Calculated properties

rev-vdW-DF2 predicts that the conversion of adsorbed CH$_{3}$OH to adsorbed CH$_{2}$OH plus adsorbed hydrogen on Ru(0001) covered beforehand by 2.9 TMM per nm² (1.02 nm² cell, tmm: trimethylenemethane) (remark: this method missed its lab check on clean surfaces' barriers; it binds differently on the clean surface) has an E$_{TS}$(covered) − E$_{TS}$(clean), both relative to the gas phase of 0.64 eV. RPBE//rev-vdW-DF2 predicts that the transfer of one hydrogen atom from NH$_{3}$* to the surface, leaving NH$_{2}$*, on Mo(110) initially covered with 2.3 EtCp groups/nm² (1.75 nm² surface supercell) (remark: the clean surface's cell may differ in width) has an E$_{TS}$(covered) − E$_{TS}$(clean), both relative to the gas phase of 0.55 eV. rev-vdW-DF2 predicts that the reaction MoH2Cp2* → MoH2(Cp)* + (Cp)* on Si-terminated tetragonal MoSi2(112) precovered with 6.1 Cl per nm² (1.65 nm² surface supercell) (remark: this method missed its lab check on clean surfaces' barriers; the surface itself rearranges; the layer rearranges into a higher form than its reference, and a lower one may exist; the search may have missed a lower arrangement of the layer; may include a further rebuilding of the surface; DFT didn't follow the whole path; it binds differently on the clean surface; the clean surface's value is doubtful) has an E$_{TS}$(covered) − E$_{TS}$(clean), both relative to the gas phase of 1.99 eV. rev-vdW-DF2 predicts that the reaction Ir(EtCp)(cod)* → Ir(EtCp)* + cod* on Ir(111) precovered with 0.6 (EtCp) per nm² (1.61 nm² cell, cod: 1,5-cyclooctadiene) (remark: this method missed its lab check on clean surfaces' barriers; a lower path, on which other bonds change too, may exist; DFT didn't follow the whole path; it binds differently on the clean surface; the clean surface's value is doubtful) has an E$_{TS}$(covered) − E$_{TS}$(clean), both relative to the gas phase of 0.36 eV. rev-vdW-DF2 gives Cl loss from SiCl$_{4}$* to give SiCl$_{3}$* and Cl* on the Si-terminated (112) facet of tetragonal-phase WSi$_{2}$ already covered by 8.0 Cl adatoms per nm² (1.24 nm² surface supercell) (remark: this method missed its lab check on clean surfaces' barriers; the layer has a lower arrangement that the search missed; the barrier may be too high, as the path starts above the reactants' lowest state; the surface itself rearranges; the layer rearranges into a higher form than its reference, and a lower one may exist; may include a further rebuilding of the surface; the clean surface's value is doubtful; it binds differently on the clean surface) an E$_{TS}$(covered) − E$_{TS}$(clean), both relative to the gas phase of 2.55 eV. r2SCAN+rVV10//rev-vdW-DF2 predicts that the reaction SiH2Cl2* → SiH2Cl* + Cl* on Si-terminated IrSi(011) (axes b < a < c) precovered with 2.5 CH2CHCH2 per nm² (1.57 nm² surface supercell) (remark: the same calculation in rev-vdW-DF2 missed its lab check on clean surfaces' barriers; DFT didn't follow the whole path; the clean surface's value is doubtful) has an E$_{TS}$(covered) − E$_{TS}$(clean), both relative to the gas phase of 0.46 eV. r2SCAN+rVV10//rev-vdW-DF2 gives the reaction Cu(hfac)(vtms)* → Cu(CF3C(O)CC(CF3)O)(vtms)* + H* on Al-terminated θ-CuAl2(001) precovered with 21.9 Cu per nm² (1.83 nm² cell, hfac: hexafluoroacetylacetonate, vtms: vinyltrimethylsilane, SiC5H12) (remark: the same calculation in rev-vdW-DF2 missed its lab check on clean surfaces' barriers; the surface itself rearranges; counts from the reactant's rearranged layer; the top may be too high, as its layer is in a higher form than the reactant's; the layer is metastable; the clean surface was searched harder than the layer; it binds differently on the clean surface) an E$_{TS}$(covered) − E$_{TS}$(clean), both relative to the gas phase of 0.71 eV. rev-vdW-DF2 gives the decomposition of adsorbed Rh(Me-amd)(CO)$_{2}$ into Rh(CH$_{3}$NC(CH$_{3}$)NCH$_{2}$)(CO)$_{2}$* plus H* on rhodium ((111) facet) preloaded with 10.2 Si per square nanometre (1.57 nm² cell, Me-amd: N,N'-dimethylacetamidinate) (remark: this method missed its lab check on clean surfaces' barriers; it binds differently on the clean surface) an E$_{TS}$(covered) − E$_{TS}$(clean), both relative to the gas phase of 0.81 eV. RPBE//rev-vdW-DF2 gives SiH$_{3}$Cl* dissociation to SiH$_{3}$* and Cl* on the Ni/Si-terminated NiSi(111) surface at a preadsorbed CO coverage of 8.6 nm⁻² (1.16 nm² surface supercell) (remark: the barrier may be too high, as the path starts above the reactants' lowest state; the surface itself rearranges; the layer rearranges into a higher form than its reference, and a lower one may exist; the clean surface was searched harder than the layer) an E$_{TS}$(covered) − E$_{TS}$(clean), both relative to the gas phase of 1.96 eV. optB88-vdW//rev-vdW-DF2 gives H$_{2}$* + Cl* → HCl* + H* on Al/Sc-terminated Al$_{3}$Sc(111) with a Cl precoverage of 8.6 per nm² (1.16 nm² surface supercell) (remark: the same calculation in rev-vdW-DF2 missed its lab check on clean surfaces' barriers; it binds differently on the clean surface) an E$_{TS}$(covered) − E$_{TS}$(clean), both relative to the gas phase of 0.69 eV. RPBE//rev-vdW-DF2 predicts that the reaction SiH2I2* → SiH2I* + I* on Si-terminated C54-TiSi2(111) precovered with 3.7 N(CH3)2 per nm² (1.36 nm² cell) (remark: the layer rearranges into a higher form than its reference, and a lower one may exist; the clean surface was searched harder than the layer; it binds differently on the clean surface) has an E$_{TS}$(covered) − E$_{TS}$(clean), both relative to the gas phase of 1.21 eV. rev-vdW-DF2 gives SiHCl$_{3}$* dissociation to SiCl$_{3}$* + H* on the (111) face of Si-terminated CoSi$_{2}$ carrying 1.3 ⁱPr-amd per nm² (1.49 nm² cell, iPr-amd: N,N'-diisopropylacetamidinate) (remark: this method missed its lab check on clean surfaces' barriers; the clean surface's cell may differ in width) an E$_{TS}$(covered) − E$_{TS}$(clean), both relative to the gas phase of 0.18 eV. r2SCAN+rVV10//rev-vdW-DF2 predicts that the surface reaction SiH$_{2}$I$_{2}$* → SiH$_{2}$I* + I* on CoSi (100), Co/Si-terminated, carrying 1.9 EtCp per nm² beforehand (1.56 nm² surface supercell) (remark: the same calculation in rev-vdW-DF2 missed its lab check on clean surfaces' barriers; the barrier may be too low, as DFT didn't follow the whole path; the slab's lower magnetic state isn't used; the clean surface's cell may differ in width) has an E$_{TS}$(covered) − E$_{TS}$(clean), both relative to the gas phase of 0.86 eV. optB88-vdW//rev-vdW-DF2 gives the reaction Ti(N(CH3)2)2Cl2* → Ti(N(CH3)2)Cl2* + N(CH3)2* on Al-terminated Al3Ti(110) precovered with 7.1 CH3 per nm² (1.4 nm² surface supercell) (remark: the same calculation in rev-vdW-DF2 missed its lab check on clean surfaces' barriers; the layer has a lower arrangement that the search missed; the layer rearranges into a higher form than its reference, and a lower one may exist; the search may have missed a lower arrangement of the layer; the layer is metastable; only an estimate, as no saddle converged; it binds differently on the clean surface) an E$_{TS}$(covered) − E$_{TS}$(clean), both relative to the gas phase of 4.09 eV. optB88-vdW//rev-vdW-DF2 predicts that dissociation of adsorbed TaBr$_{5}$ into TaBr$_{4}$* and Br* on Si-terminated TaSi$_{2}$(10$\bar{1}$2) bearing 3.9 N(CH$_{3}$)$_{2}$ per nm² (1.53 nm² surface supercell) (remark: the same calculation in rev-vdW-DF2 missed its lab check on clean surfaces' barriers; the surface itself rearranges; it binds differently on the clean surface) has an E$_{TS}$(covered) − E$_{TS}$(clean), both relative to the gas phase of 1.58 eV. r2SCAN+rVV10//rev-vdW-DF2 predicts that the reaction Ru(acac)2(CO)2* → Ru(acac)2(CO)* + CO* on Al-terminated RuAl(100) precovered with 22.3 Ru per nm² (1.61 nm² cell, acac: acetylacetonate) (remark: the same calculation in rev-vdW-DF2 missed its lab check on clean surfaces' barriers; may include the slab's own magnetism; the program warned about an electronic state; the search may have missed a lower arrangement of the layer; the clean surface was searched harder than the layer; it binds differently on the clean surface) has an E$_{TS}$(covered) − E$_{TS}$(clean), both relative to the gas phase of -2.35 eV.